First-principles data

HSE predicts that an O vacancy with added 2 H near the interface of amorphous Al2O3 on amorphous InGa3Zn2O8 (0.4 Å into the amorphous Al2O3 from interface 2) (remark: one site in one model; shallow levels aren't counted; the passivant doesn't stay bonded at the defect; includes a wider rearrangement of the stack) has a stable charge state at the VBM of amorphous InGa₃Zn₂O₈ of 4 e and a most stable charge state when EF lies at the CBM of a-InGa₃Zn₂O₈ of 2 e.
TASK gives defect complex of an oxygen vacancy and an added nitrogen atom near the a-HfO₂/a-InGa₃Zn₂O₈ heterointerface (within non-crystalline InGa₃Zn₂O₈, 2.5 Å from interface no. 1) (remark: one site in one model; shallow levels aren't counted; includes a wider rearrangement of the stack; its depth differs with its charge) a stable charge state at the VBM of amorphous InGa₃Zn₂O₈ of 4 e and a most stable charge state when EF lies at the CBM of a-InGa₃Zn₂O₈ of -1 e.